Calculated properties

formula & space group & system & theory & remark & result \\
\hline
PtPdSe4 & C2/m & (100)-plane biaxial strain: -0.75% & vdW-DF-cx & - & density of states within about 0.2 eV of the Fermi level 0.356 states/eV per atom \\
Sc2HfTaO & P4/mmm & - & r2SCAN meta-GGA & - & density of states within about 0.2 eV of the Fermi level 0.877 states/eV per atom \\
Ti3MoSi2 & P-3m1 & - & HISS & - & density of states within about 0.2 eV of the Fermi level 0.448 states/eV per atom \\
NdNi4Ag & F-43m & - & OFR2 & - & density of states within about 0.2 eV of the Fermi level 1.066 states/eV per atom; spin polarisation near the Fermi level 30.17 %; largest spin moment on one atom 2.357 μB \\
InSbSe4 & C2/m & - & r²SCAN-L & - & density of states within about 0.2 eV of the Fermi level 0.325 states/eV per atom \\
ZrPtS3Te & P3m1 & - & DFT-LDA & - & density of states within about 0.2 eV of the Fermi level 0.202 states/eV per atom \\
Ni2CuGa & I-4m2 & - & DFT-LDA & - & density of states within about 0.2 eV of the Fermi level 0.512 states/eV per atom; mean Fermi velocity 4.976 10⁵ m/s \\
Na2Rh & Fm-3m & - & r²SCAN+SOC & - & density of states within about 0.2 eV of the Fermi level 1.881 states/eV per atom; largest spin moment on one atom 0.819 μB; largest orbital moment on one atom, in size 0.393 μB \\
PdSi2P3 & Imm2 & on the lattice of NiSi2P3 & optPBE-vdW & - & density of states within about 0.2 eV of the Fermi level 0.131 states/eV per atom \\
NiVP2 & P6_3/mmc & - & r2SCAN meta-GGA & - & density of states within about 0.2 eV of the Fermi level 0.488 states/eV per atom \\
Sc3PdN & I4/mcm & lattice fixed to that of Sc3PdO & DFT (PBEsol) & - & density of states within about 0.2 eV of the Fermi level 1.061 states/eV per atom \\
Sc2SeI4 & I4/mmm & lattice fixed to that of Tl2SeI4 & optB88-vdW & - & density of states within about 0.2 eV of the Fermi level 3.073 states/eV per atom \\
BaCa2Al & P4/mmm & lattice fixed to that of BaCa2Mg & vdW-DF-cx & doubtful & density of states within about 0.2 eV of the Fermi level 1.198 states/eV per atom \\
Cu2In & Cmcm & under 2 GPa pressure & HISS & - & density of states within about 0.2 eV of the Fermi level 0.185 states/eV per atom \\
La5LuIn2N2 & I4/mmm & - & r²SCAN+SOC & - & density of states within about 0.2 eV of the Fermi level 0.470 states/eV per atom \\
HfMoSi2C4 & P3m1 & (0001)-plane biaxial strain: +2% & rev-vdW-DF2 & doubtful: the average over energy may be far from the value at the Fermi level itself, and can even change the other way & density of states within about 0.2 eV of the Fermi level 0.335 states/eV per atom \\
W6MoSn & Pm-3 & - & MS1 & - & density of states within about 0.2 eV of the Fermi level 0.580 states/eV per atom \\
BaAu2AgZn2 & P-3m1 & - & mBEEF & - & density of states within about 0.2 eV of the Fermi level 0.268 states/eV per atom \\
Rh2In3 & P-3m1 & -1.6% [0001] uniaxial strain & SCAN+rVV10 & - & density of states within about 0.2 eV of the Fermi level 0.619 states/eV per atom; energy relative to the unstrained cell 4.291 meV/atom; uniaxial stress, positive in tension -3.968 GPa \\
Cu3BiS2Te2 & Cmm2 & - & vdW-DF-cx & - & density of states within about 0.2 eV of the Fermi level 0.423 states/eV per atom \\
CaSn2 & Fd-3m & - & AM05 & doubtful & density of states within about 0.2 eV of the Fermi level 0.242 states/eV per atom \\
ordered Sn0.5Ge0.5 & I2_12_12_1 & - & DFT (PBEsol) & - & density of states within about 0.2 eV of the Fermi level 0.073 states/eV per atom \\
Bi2Ga2AlSb5 & R3m & lattice fixed to that of In2Ga2AlSb5 & LAK & - & density of states within about 0.2 eV of the Fermi level 0.342 states/eV per atom \\
CaMgZn2In & I-4m2 & on the lattice of CaMgZn2Al & r²SCAN+D4 & - & density of states within about 0.2 eV of the Fermi level 0.434 states/eV per atom \\
CuAu2In4 & R-3m & - & HSE06 hybrid DFT & - & density of states within about 0.2 eV of the Fermi level 0.351 states/eV per atom \\
LaAuAl & P-62m & - & DFT-LDA & - & density of states within about 0.2 eV of the Fermi level 0.494 states/eV per atom \\
Y3CoNi2 & P4/mmm & - & HSE06 hybrid DFT & - & density of states within about 0.2 eV of the Fermi level 0.460 states/eV per atom; spin polarisation near the Fermi level 34.53 %; largest spin moment on one atom 1.625 μB \\
LiGeSb & P6_3mc & - & WC & - & density of states within about 0.2 eV of the Fermi level 0.156 states/eV per atom \\
ordered Ba0.5Sr0.5 & P6_3/mmc & - & r2SCAN meta-GGA & - & density of states within about 0.2 eV of the Fermi level 1.319 states/eV per atom; Drude plasma energy (mean over directions) 1.877 eV; Drude plasma energy (in the basal plane) 1.870 eV; Drude plasma energy (along c) 1.891 eV; resistivity times mean free path, ρλ (mean over directions) 43.43 10⁻¹⁶ Ω m²; resistivity times mean free path, ρλ (in the basal plane) 44.80 10⁻¹⁶ Ω m² \\
Zr4ZnSnC2 & P-6m2 & - & r2SCAN meta-GGA & - & density of states within about 0.2 eV of the Fermi level 0.519 states/eV per atom \\
Ni2CuIn & I4/mmm & - & SCAN & - & density of states within about 0.2 eV of the Fermi level 0.358 states/eV per atom; mean Fermi velocity 6.761 10⁵ m/s \\
V3S5Se & P3m1 & lattice fixed to that of Mo3S5Se & r²SCAN+D3(BJ)-ATM & - & density of states within about 0.2 eV of the Fermi level 0.204 states/eV per atom; spin polarisation near the Fermi level -70.14 %; largest spin moment on one atom 0.983 μB \\